| formula | system | functional | remark | energy relative to 0.25 perovskite BaTiO3 + 0.75 perovskite CaZrO3 [meV per formula unit] |
|---|---|---|---|---|
| perovskite-type BaTiO$_{3}$ in which calcium replaces 6 of the barium atoms and zirconium replaces 6 of the titanium atoms in 8 formula units | single SQS, relaxed to zero stress | r2SCAN+rVV10 | not checked against measurements; the perovskite cell's tilts and polarity may come from its cation order | 140.0 |